{"formula": "MnCrTi3(PO4)6", "sg": "P1, #1", "xc": "r2SCAN+U", "computed smallest valence-to-conduction band separation at the same k-point [eV]": 0.54}
{"formula": "Ca2MgBi2", "sg": "Cmc21, #36", "xc": "GW (G0W0 from r2SCAN)", "computed smallest valence-to-conduction band separation at the same k-point [eV]": 1.33, "renormalisation factor Z at the valence-band maximum": 0.77, "quasiparticle weight at the conduction band minimum": 0.76, "computed Eg (with SOC) [eV]": 0.68, "computed minimum vertical band gap in the presence of SOC [eV]": 0.93}
{"formula": "Li2TlIO6", "sg": "R3, #146", "xc": "HSE06", "computed smallest valence-to-conduction band separation at the same k-point [eV]": 2.65, "computed Eg (with SOC) [eV]": 2.41, "computed minimum vertical band gap in the presence of SOC [eV]": 2.65}
{"formula": "CsCoAsCl6", "sg": "C2, #5", "xc": "r2SCAN+U+rVV10", "computed smallest valence-to-conduction band separation at the same k-point [eV]": 2.83}
{"formula": "Ba7Mn8V2O10F23", "sg": "Cmmm, #65", "xc": "HSE06", "computed smallest valence-to-conduction band separation at the same k-point [eV]": 0.84}
{"formula": "CuPdF4", "sg": "Pc, #7", "xc": "HSE06", "computed smallest valence-to-conduction band separation at the same k-point [eV]": 3.87}
{"formula": "InPSe3S", "sg": "P1, #1", "xc": "HSE06", "computed smallest valence-to-conduction band separation at the same k-point [eV]": 2.88, "computed Eg (with SOC) [eV]": 2.54}
{"formula": "C14H15NO2S", "sg": "P-1, #2", "xc": "HSE06", "computed smallest valence-to-conduction band separation at the same k-point [eV]": 5.14, "computed Eg (with SOC) [eV]": 5.09}
{"formula": "MgIn2Po4", "sg": "I-42m, #121", "xc": "HSE06", "computed smallest valence-to-conduction band separation at the same k-point [eV]": 0.50, "computed Eg (with SOC) [eV]": 0.00}
{"formula": "Sn21O6(OH)14Cl16", "sg": "R32, #155", "xc": "HSE06", "computed smallest valence-to-conduction band separation at the same k-point [eV]": 4.00, "computed Eg (with SOC) [eV]": 3.93, "computed minimum vertical band gap in the presence of SOC [eV]": 3.95}
{"formula": "Ca5SiO4(AsO4)2", "sg": "P212121, #19", "xc": "HSE06", "computed smallest valence-to-conduction band separation at the same k-point [eV]": 5.64, "computed Eg (with SOC) [eV]": 5.60}
{"formula": "ThUO4", "sg": "R-3m, #166", "xc": "HSE06", "computed smallest valence-to-conduction band separation at the same k-point [eV]": 2.60}
{"formula": "C6H9FO4", "sg": "P212121, #19", "xc": "HSE06", "computed smallest valence-to-conduction band separation at the same k-point [eV]": 5.98, "computed Eg (with SOC) [eV]": 5.98}
{"formula": "Li6Fe2O7", "sg": "P-1, #2", "xc": "HSE06", "computed smallest valence-to-conduction band separation at the same k-point [eV]": 2.69}
{"formula": "Ca2CoSbO6", "sg": "P21/c, #14", "xc": "r2SCAN+U", "computed smallest valence-to-conduction band separation at the same k-point [eV]": 1.67, "computed Eg (with SOC) [eV]": 1.65}
{"formula": "CaMgTe2", "sg": "R-3m, #166", "xc": "HSE06", "computed smallest valence-to-conduction band separation at the same k-point [eV]": 3.24, "computed Eg (with SOC) [eV]": 2.10, "computed minimum vertical band gap in the presence of SOC [eV]": 2.96}
{"formula": "AcCrO4Cl", "sg": "C2/m, #12", "xc": "HSE06", "computed smallest valence-to-conduction band separation at the same k-point [eV]": 3.26, "computed Eg (with SOC) [eV]": 3.04, "computed minimum vertical band gap in the presence of SOC [eV]": 3.25}
{"formula": "Fe2Ta2O7", "sg": "C2/m", "xc": "HSE06", "computed smallest valence-to-conduction band separation at the same k-point [eV]": 3.02, "computed Eg (with SOC) [eV]": 2.98}
{"formula": "Na3Bi2Cl9", "sg": "P321", "xc": "HSE06", "computed smallest valence-to-conduction band separation at the same k-point [eV]": 4.33, "computed Eg (with SOC) [eV]": 2.98, "computed minimum vertical band gap in the presence of SOC [eV]": 3.09}
{"formula": "ZnIn2Se2S2", "sg": "P1", "xc": "HSE06", "computed smallest valence-to-conduction band separation at the same k-point [eV]": 2.18, "computed Eg (with SOC) [eV]": 2.14}
{"formula": "KPbAs", "sg": "P63mc, #186", "xc": "HSE06", "computed smallest valence-to-conduction band separation at the same k-point [eV]": 0.86, "computed Eg (with SOC) [eV]": 0.42, "computed minimum vertical band gap in the presence of SOC [eV]": 0.49}
{"formula": "C6H9NO4", "sg": "P212121, #19", "xc": "HSE06", "computed smallest valence-to-conduction band separation at the same k-point [eV]": 6.18, "computed Eg (with SOC) [eV]": 6.10}
{"formula": "BaTaO2N", "sg": "P4/mmm, #123", "xc": "HSE06", "computed smallest valence-to-conduction band separation at the same k-point [eV]": 1.55, "computed Eg (with SOC) [eV]": 1.44, "computed minimum vertical band gap in the presence of SOC [eV]": 1.44, "lab value": "BaTaO2N (Pm-3m): optical gap = 1.9 eV (powder, optical absorption edge)"}
{"formula": "SrCa2P2", "sg": "P-3m1, #164", "xc": "HSE06", "computed smallest valence-to-conduction band separation at the same k-point [eV]": 2.74, "computed Eg (with SOC) [eV]": 2.32}